Calculated properties

rev-vdW-DF2 predicts that the band of the wag of CH2 bonded to C and N (mixed with the umbrella of CH3 bonded to C; 3 modes per cell) at the reacting site after the step Hf(NEtMe)4 → Hf(NEtMe)3* + NEtMe* on unpassivated Si(100) reconstructed into asymmetric dimers with p(2×2) periodicity (1.2 nm² cell) (remark: the product may have lower forms) has a harmonic wavenumber (intensity-weighted mean) of 1339 cm-1.
rev-vdW-DF2 gives the band of the bend of CH bonded to two C and Hf (the 6th highest in wavenumber of 6 such; 3 modes per cell) at the reacting site after the step O-Hf(C5H5)(NMe2)2* → O-HfH(C5H5)(NMe2)* + MeN=CH2 (earlier: HfCp(NMe2)3 binds at O-H and loses NMe2 as HNMe2) on hydroxylated α-cristobalite SiO₂(101) (single silanols, 4.9 OH/nm²) (1.6 nm² cell) (remark: such values missed their lab check in r2SCAN+rVV10; the product may have lower forms) a harmonic wavenumber (intensity-weighted mean) of 799 cm-1.